Computed values

crystal, symmetry, theory, Rashba character of the spin texture around the conduction band minimum in HSE06 [%], valence-band-edge valley splitting calculated with HSE06 [meV], difference between the minimum direct gap and the fundamental gap (HSE06+SOC) [eV]
Al3Li3K6Sb2As4, #72, HSE06 with spin-orbit coupling, 0.00, 0.000, 0.00
ThIn2I6, #14, HSE06 with spin-orbit coupling, 0.00, 0.000, 0.07
SrBaSF2, #156, HSE06 with spin-orbit coupling, 0.00, 0.000, 0.10
NbIrBa2O6, #225, HSE06 with spin-orbit coupling, 0.00, 0.000, 0.06